First-principles data

## ZrMnPt6 (space group P4/mmm)
r2SCAN meta-GGA results
mean Bader basin volume (Zr): 11.2 Å³
mean Bader basin volume (Mn): 9.9 Å³
mean Bader basin volume (Pt): 17.3 Å³

## Mo3 N1 Zn3 (space group Fd-3m)
r2SCAN meta-GGA results
mean Bader basin volume (Mo): 14.6 Å³
mean Bader basin volume (Zn): 12.1 Å³
mean Bader basin volume (N): 8.8 Å³

## Ca1 La1 N2 Rh2 (space group P-4m2)
r2SCAN meta-GGA results
mean Bader basin volume (Ca): 12.8 Å³
mean Bader basin volume (La): 20.2 Å³
mean Bader basin volume (Rh): 22.7 Å³
mean Bader basin volume (N): 12.3 Å³

## Al1 Cu1 Mn1 Ni1 (space group F-43m)
r2SCAN meta-GGA results
mean Bader basin volume (Mn): 11.2 Å³
mean Bader basin volume (Ni): 16.1 Å³
mean Bader basin volume (Cu): 15.0 Å³
mean Bader basin volume (Al): 7.2 Å³

## Al1 O12 Ru2 Sr6 (space group C2/m)
r2SCAN meta-GGA results
mean Bader basin volume (Sr): 16.2 Å³
mean Bader basin volume (Al): 3.2 Å³
mean Bader basin volume (Ru): 9.8 Å³
mean Bader basin volume (O): 13.5 Å³

## C2 Cr1 Y1 (space group P6_3/mmc)
r2SCAN meta-GGA results
mean Bader basin volume (Y): 13.6 Å³
mean Bader basin volume (Cr): 10.4 Å³
mean Bader basin volume (C): 12.0 Å³

## C22H28N2O4 (space group P-1)
r2SCAN+rVV10 results
mean Bader basin volume (C): 9.3 Å³
mean Bader basin volume (H): 6.4 Å³
mean Bader basin volume (O): 14.1 Å³
mean Bader basin volume (N): 15.0 Å³

## Nb1 Pd4 Pt2 (space group P1)
r2SCAN meta-GGA results
mean Bader basin volume (Nb): 12.1 Å³
mean Bader basin volume (Pd): 15.3 Å³
mean Bader basin volume (Pt): 17.2 Å³

## K2 Mn1 S1 Se2 (space group P-1)
r2SCAN+rVV10 results
mean Bader basin volume (K): 21.7 Å³
mean Bader basin volume (Mn): 11.9 Å³
mean Bader basin volume (Se): 41.4 Å³
mean Bader basin volume (S): 32.4 Å³

## Ag2 Pd3 Sn1 (space group Cmmm)
r2SCAN meta-GGA results
mean Bader basin volume (Pd): 17.0 Å³
mean Bader basin volume (Ag): 16.0 Å³
mean Bader basin volume (Sn): 16.2 Å³

## Al2 Co1 Rh1 (space group P4/mmm)
r2SCAN meta-GGA results
mean Bader basin volume (Co): 16.9 Å³
mean Bader basin volume (Rh): 22.6 Å³
mean Bader basin volume (Al): 5.2 Å³

## Au2 La3 N1 (space group Cmcm)
r2SCAN meta-GGA results
mean Bader basin volume (La): 23.5 Å³
mean Bader basin volume (Au): 34.6 Å³
mean Bader basin volume (N): 17.2 Å³

## Al1 O5 Sr1 V1 (space group C2/c)
r2SCAN meta-GGA results
mean Bader basin volume (Sr): 16.0 Å³
mean Bader basin volume (Al): 3.4 Å³
mean Bader basin volume (V): 7.3 Å³
mean Bader basin volume (O): 14.3 Å³

## C4 P1 Zr6 (space group Cmcm)
r2SCAN meta-GGA results
mean Bader basin volume (Zr): 13.3 Å³
mean Bader basin volume (C): 15.0 Å³
mean Bader basin volume (P): 24.0 Å³

## Ga2 La1 Rh2 Y1 (space group P-3m1)
r2SCAN meta-GGA results
mean Bader basin volume (La): 22.6 Å³
mean Bader basin volume (Y): 14.9 Å³
mean Bader basin volume (Rh): 25.4 Å³
mean Bader basin volume (Ga): 18.7 Å³

## C2H15MgNO11S (space group P-1)
r2SCAN+rVV10 results
mean Bader basin volume (N): 11.9 Å³
mean Bader basin volume (H): 2.4 Å³
mean Bader basin volume (Mg): 4.6 Å³
mean Bader basin volume (C): 6.3 Å³
mean Bader basin volume (O): 16.8 Å³
mean Bader basin volume (S): 3.5 Å³

## Br2 Te1 Tl4 (space group I-42d)
r2SCAN+rVV10 results
mean Bader basin volume (Tl): 31.2 Å³
mean Bader basin volume (Te): 42.2 Å³
mean Bader basin volume (Br): 34.7 Å³

## Sn1 Zn1 Zr4 (space group P4/mcc)
r2SCAN meta-GGA results
mean Bader basin volume (Zr): 20.1 Å³
mean Bader basin volume (Zn): 21.8 Å³
mean Bader basin volume (Sn): 27.1 Å³

## Cs2 Er2 S6 U1 (space group C2/m)
r2SCAN+rVV10 results
mean Bader basin volume (Cs): 37.1 Å³
mean Bader basin volume (Er): 14.9 Å³
mean Bader basin volume (U): 19.6 Å³
mean Bader basin volume (S): 32.7 Å³

## Rh5Pd (space group P4/mmm)
r2SCAN meta-GGA results
mean Bader basin volume (Rh): 13.8 Å³
mean Bader basin volume (Pd): 14.3 Å³

## BaCoGa2 (space group Cmcm)
r2SCAN meta-GGA results
mean Bader basin volume (Ba): 28.4 Å³
mean Bader basin volume (Co): 17.0 Å³
mean Bader basin volume (Ga): 22.7 Å³

## Ca2 Pd15 Sr2 (space group R-3m)
r2SCAN meta-GGA results
mean Bader basin volume (Sr): 18.2 Å³
mean Bader basin volume (Ca): 12.3 Å³
mean Bader basin volume (Pd): 18.9 Å³

## Na2BaCaBr6 (space group R3)
r2SCAN+rVV10 results
mean Bader basin volume (Na): 9.5 Å³
mean Bader basin volume (Ba): 28.8 Å³
mean Bader basin volume (Ca): 14.2 Å³
mean Bader basin volume (Br): 43.4 Å³

## Pd3Zn5 (space group Cmmm)
r2SCAN meta-GGA results
mean Bader basin volume (Pd): 17.1 Å³
mean Bader basin volume (Zn): 12.1 Å³